Simulation summary

Task: estimate the PBE0-D3(BJ) on r²SCAN+rVV10 geometries result for the reaction Si-C + HF → Si-F + H-C of one molecule with one Si-C bond in OSG (SiCOH) with a Si-CH$_{2}$-Si to Si-O-Si ratio of 1:3 (Si$_{32}$C$_{16}$O$_{48}$H$_{32}$ cell) (minimum encountered when sampling such bonds) (remark: barely checked against measurements; the glass is a bond-switching model; probably about 0.2 eV too low, to judge by coupled cluster on molecules).
Answer: barrier height ΔE‡ relative to the infinitely separated molecule and glass 1.22 eV

Q: What does r²SCAN+rVV10 give for the band of the rock of SiH2 bonded to two O (mixed with the bend of OH bonded to Si; one mode per cell) at the reacting site after the step O-SiH3* + H2O → O-SiH2(OH)* + H2 (earlier: SiH3(NiPr2) binds at O-H and loses NiPr2 as HNiPr2) on (101)-oriented alpha-cristobalite SiO$_{2}$ with 4.9 Q3 Si-OH surface sites per nm² (1.6 nm² supercell) (remark: not checked against measurements; the product may have lower forms)?
A: The infrared intensity per cell for polarization perpendicular to the surface is 0.0 km/mol.

Task: estimate the CCSD(T) with measured sublimation enthalpies and rev-vdW-DF2's formation energy of the solid result for the reaction Ni(tmeda)Cl2(g) + 5/4 Si2H6(g) → NiSi2(s) + tmeda(g) + 1/2 SiCl4(g) + 15/4 H2(g) (tmeda: tetramethylethylenediamine).
Answer: Δ$_{r}$H(298 K) -1.91 eV

Q: What does PBEsol ΔSCF on r²SCAN+rVV10 geometries give for a surface Rh atom (bonded to H and 9 Rh; 0.1 Å above the adsorbate-free surface's top heavy atom) beside intact adsorbed SiMe4 on bare Rh(111) (coverage 1.01 per nm²) (remark: its lab check passed, but had no case like this)?
A: The Rh 3d5/2 binding energy (referenced to the Fermi level, calibrated to one measured line) is 306.85 eV and the Rh 3d5/2 BE shift from the substrate signal is -0.37 eV.

Task: estimate the PBE0-D3(BJ)//ωB97X-D3(BJ) result for the gas-phase adduct of AlF$_{3}$ with HCOOH preceding protonolysis to Al(HCOO)F$_{2}$ and HF (spin-zero state) (remark: not checked against measurements).
Answer: H − H(separated reactants) at 298 K -161.9 kJ mol⁻¹

Q: What does hybrid DFT (HSE06) give for a carbon-for-oxygen substitution complexed with a silicon-for-hafnium substitution in monoclinic HfO$_{2}$ (charge-state-specific ground-state geometry) (remark: not checked against measurements)?
A: The defect relaxation volume in charge state -2 at E$_{F}$ = E$_{VBM}$ is 4.8 Å^3, the Ω$_{rel}$ for q = -2 with E$_{F}$ at the conduction-band minimum is 4.7 Å^3, the rate of change of the formation energy with equibiaxial tensile strain in (001), charge -2, Fermi level at the top of the valence band is -75 meV/% and the slope of defect formation energy vs. tensile strain, uniaxial stress along [100], charge -2, Fermi level at the valence band edge is -172 meV/%.

Q: What does r²SCAN on r²SCAN+rVV10 geometries give for a Cl atom (in Cl2MoO; bonded to Mo, and to Ru of the surface) of the adsorbed product of the step MoO2Cl2 → MoOCl2* + O* on bare Ru(0001) slab (adsorption density 0.99 nm⁻²) (remark: the product may have lower forms)?
A: The atoms-in-molecules (AIM) charge on Cl in the ground state is -0.49 e, the Bader atomic charge q(Cl) in the core-hole final state, hole charge counted is -0.02 e and the adsorbate's uptake of Bader electrons in response to core ionisation (overstates the charge transfer) is 0.71.

Q: What does ωB97X-D3(BJ) give for gaseous TaFCl⁻ (triplet, anion of: chlorofluorotantalum) (remark: a ground state's spin is unsure)?
A: The zero-point energy E$_{ZP}$ is 0.066 eV.